{"formula": "CaSr3Sb2S", "sg": "Immm", "xc": "r2SCAN and r2SCAN+rVV10", "total (electronic + ionic) dielectric constant": 50.8}
{"formula": "beta-Nb2C", "xc": "r2SCAN", "vibrational free energy at 50 K [meV atom⁻¹]": 61, "vibrational free energy at 100 K [meV atom⁻¹]": 60, "vibrational free energy at 200 K [meV atom⁻¹]": 50, "vibrational free energy at 298 K [meV atom⁻¹]": 32, "vibrational free energy at 600 K [meV atom⁻¹]": -59, "vibrational free energy at 1000 K [meV atom⁻¹]": -237}